[RPBE at r2SCAN's lattice] α-quartz SiO2, C–F complex (C_Si–F_O), charge 0, C1 symmetry, local vibrational mode: the highest of 4, mainly a stretch of O-C (remark: its lab check passed, but had no case like this): harm. freq. = 1263 cm-1
[r2SCAN+rVV10] (2×1)-reconstructed Si(100) surface with each dimer capped by one OH and one H and all OH on the same side of the row, gain peak (mostly the antisymmetric C-H stretch of CH3 bonded to Si) in the infrared difference spectrum (after less before, reacting groups only, field normal to the surface, 20 cm-1 line width) of the step O-H* + SiMe3(NMe2) → O-SiMe3* + HNMe2, cell area 1.2 nm² (remark: the product may have lower forms): harm. freq. = 3097 cm-1